{"formula": "matlockite-type PbFI", "xc": "GW (G0W0@r2SCAN)", "calculated VBM–CBM gap [eV]": 2.94}
{"formula": "(100) rutile germanium dioxide surface", "case": "t_film = 4.4 Å", "xc": "LDA", "calculated VBM–CBM gap [eV]": 2.63, "experiment": "bulk GeO2 (rutile, P42/mnm): band gap 4.68 eV"}
{"formula": "Ta2TiSi2", "sg": "P4/mbm", "xc": "HSE", "calculated VBM–CBM gap [eV]": 0.00}
{"formula": "(110) Ga2CuAu4 surface", "sg": "Pbam", "case": "t_film = 10.9 Å", "xc": "HSE", "calculated VBM–CBM gap [eV]": 0.00}
{"formula": "(110) Al4CuCo3 surface", "sg": "P4/mmm", "case": "t_film = 4.0 Å", "xc": "LDA", "calculated VBM–CBM gap [eV]": 0.00}
{"formula": "VSi2O6", "sg": "C2/c", "xc": "HSE", "calculated VBM–CBM gap [eV]": 2.63}
{"formula": "(010) Zn2NiPd3 surface", "sg": "Cmmm", "case": "t_film = 19.0 Å", "xc": "HISS", "calculated VBM–CBM gap [eV]": 0.00}
{"formula": "SrSnF6", "sg": "Fm-3m", "case": "(001) surface, 8.7 Å film", "xc": "HISS+SOC", "calculated VBM–CBM gap [eV]": 8.86}